Calculated properties

Task: estimate the HSE06 on r2SCAN geometries result for P63mc GaN containing 2.7×10²¹ cm⁻³ of P_N substitutional defects (6.25% of N sites) (periodically repeated neutral dopants, lattice constants fixed at the undoped r2SCAN values, no SOC) (remark: not checked against measurements).
Answer: ΔE$_{CBM}$ (doped minus undoped, host cores aligned) 0.076 eV, spectral weight retained by the conduction band edge 88 % and P-projected weight of the conduction-band edge 1.1 %